Crystal; System; Theory; Remark; Result
Si(001)-(2×1) with all other surface sites capped by H; reaction Br* + H* → HBr(g) (recombinative desorption) at the two atoms of one dimer (Si-Br and Si-H), 2.36 nm² cell; HSE06-D3(BJ)//r²SCAN+rVV10; "r2SCAN+rVV10 missed its lab check on barriers; a lower path may exist"; "activation energy 2.96 eV; reverse barrier from the adsorbed products 0.22 eV; overall kinetic barrier for reaction and desorption (largest cumulative climb between any state and a later one) 3.15 eV"
InN (0001) growth surface, 2×2, with N adatoms and H surface coverage; reaction H* + H* → H2(g) (recombinative desorption) at an adatom and the nearest rest atom (N-H and In-H), 1.30 nm² cell; RPBE//r²SCAN+rVV10; r2SCAN+rVV10 missed its lab check on barriers; "activation energy 2.54 eV; reverse barrier from the adsorbed products 0.38 eV"
Si0.5Ge0.5(100), with OH on each dimer's Si and H on its Ge, on alternate sides of the row; etch step (*Ge)(*GeH)(*Si)Si(OH) + HBr(g) → (*Ge)(*GeH)SiBr(OH) + *SiH (HBr breaking the Si-Si back bond), at the Si that starts bonded to O at 1.66, Si at 2.36, Ge at 2.40 and Ge at 2.47 Å, whose 2.36 Å bond breaks, 1.22 nm² cell; rev-vdW-DF2//r²SCAN+rVV10; "r2SCAN+rVV10 missed its lab check on barriers; a lower path may exist; one random arrangement of the alloy; other bonds change too"; "barrier height ΔE‡ above the adsorbed pre-reaction complex 1.05 eV; barrier height relative to the separated reactants 0.60 eV; backward barrier 1.25 eV"
bare monoclinic HfO2(-111); etch step CH3F(g) → CH3 (on 1 O) + F (on 1 Hf) (CH3F breaking its C-F bond), 1.31 nm² cell; ωB97M-V//r²SCAN+rVV10; not checked against measurements; "barrier height measured from the adsorbed state 1.61 eV; TS energy relative to separated reactants 0.80 eV; barrier height for the reverse reaction 2.91 eV"